crystal & symmetry & method & remark & formation energy per atom [eV/atom] \\
\hline
CuSr$_2$CBr & #123 & DFT (PBE) & - & -0.50 \\
PtNiCu$_2$ & #12 & SevenNet-0 (machine-learned potential) & - & -0.10 \\
InBN2 & P3m1 & DFT (PBEsol) & - & 0.02 \\
SrTaNO$_2$ & #26 & DFT (PBEsol) & - & -2.50 \\
YIn$_2$GaO$_6$ & #146 & MACE-MPA-0 (machine-learned potential) & - & -2.24 \\
LuTaO4 & P21/c & r²SCAN+rVV10 & doubtful: it includes the strain energy of another functional's geometry & -3.58 \\
KScSn$_2$O$_6$ & #38 & MACE-MPA-0 (machine-learned potential) & - & -2.09 \\
LiScO2 & Pnma & SevenNet-0 (machine-learned potential) & - & -2.98 \\
InGa3PAs3 & Pmm2 & DFT (PBE) & - & -0.32 \\
In2As2AlP5 & R3m & PET-OMat-S (machine-learned potential) & - & -0.04 \\
HfW$_3$Ge$_2$Si$_6$ & #8 & PET-MAD-S 1.6 (machine-learned potential) & - & -0.18 \\
InAl7 & R-3m & PET-MAD-S 1.6 (machine-learned potential) & - & 0.07 \\